DFT results

harmonic transition-state theory on r2SCAN+rVV10//rev-vdW-DF2 predicts that loss of the cyclo-CCHCHCHCH ligand from Ir(cyclo-CCHCHCHCH)(CH2CHCHCH2)* to the Ir(111) surface, leaving Ir(CH2CHCHCH2)* (remark: the same calculation in rev-vdW-DF2 missed its lab check on barriers; an adsorbate's ring lies on the surface, and has nearly left its metal; the saddle has no imaginary mode on a rigid slab) has a log10 of the forward rate coefficient in s⁻¹ at 200 °C of -0.5, a log10 of the forward rate coefficient in s⁻¹ at 300 °C of 1.9 and a log10 of the forward rate coefficient in s⁻¹ at 400 °C of 3.7.